Computed values

compound, symmetry, theory, remark, ΔEf [eV atom⁻¹], experiment
Bi2TlO4F, C2/m, DFT (r2SCAN), -, -1.3, -
CsCl-type calcium oxide, -, MACE-MPA-0+D3(BJ) (machine-learned potential), -, -2.8, "CaO (cubic, Fm-3m): formation enthalpy -634.9 kJ/mol, or -3.29 eV/atom (298 K)"
Nb4Rh4Ga2BiSb, I-4, r2SCAN+rVV10, -, -0.5, -
tetragonal Li2InGaTe4, "I-4, no. 82", DFT (r2SCAN), -, -0.8, -
trigonal SrGa2H2, "P-3m1, no. 164", PET-OMAD-S (machine-learned potential), -, -0.5, -
orthorhombic Mo3C, "Immm, no. 71", DFT (r2SCAN), -, 0.0, -
rhombohedral YGaO3, "R32, no. 155", DFT (LDA), -, -2.9, -
tetragonal Ag4Li2InGa, "P4/mmm, no. 123", DFT (LDA), doubtful: it includes the strain energy of another functional's geometry, -0.2, -
Ag3SbSe3, R3c, hybrid DFT (HSE06), -, -0.2, -
hexagonal CsPbSb, "P63mc, no. 186", DFT (r2SCAN), -, -0.5, -
BaAg2F8, I422, hybrid DFT (HSE06), doubtful: it includes the strain energy of another functional's geometry, -1.9, -
tetragonal AgPdAu6, "I4/mmm, no. 139", DFT (r2SCAN), -, -0.1, -
monoclinic Sc4PAsSb2, "P2/m, no. 10", PET-OMat-S (machine-learned potential), -, -1.2, -
BaTaNbF6, P312, DFT (PBEsol), -, -2.7, -
tetradymite-type Sb2SeTe2, -, optB88-vdW, -, -0.2, -
tetragonal Ru5PdSi4, "P4/mmm, no. 123", DFT (r2SCAN), -, -0.5, -
CsAsS2, R-3m, MACE-MPA-0 (machine-learned potential), -, -0.5, -
ScCo2Pb, Fm-3m, hybrid DFT (HSE06), doubtful, -0.3, -
hexagonal YCu2Al3, "P6/mmm, no. 191", DFT (LDA), -, -0.5, -
hexagonal AuCN (gold(I) cyanide), "P6mm, no. 183", rVV10, -, 0.3, -
orthorhombic TaNbV2O10, "Amm2, no. 38", DFT (r2SCAN), -, -2.6, -
tetragonal MgCu2VTe4, "I-42m, no. 121", r2SCAN+rVV10, -, -0.3, -
rhombohedral B7P4Sb3, "R3m, no. 160", r2SCAN+D3(BJ)-ATM+SOC, doubtful: it includes the strain energy of another functional's geometry, 0.0, -
tetragonal Pb4HgS3Se2, "I4mm, no. 107", MACE-MPA-0 (machine-learned potential), -, -0.4, -